Calculated properties

With DFT (r2SCAN), we obtain for FeSSe [P2₁3] a compression modulus of 138 GPa.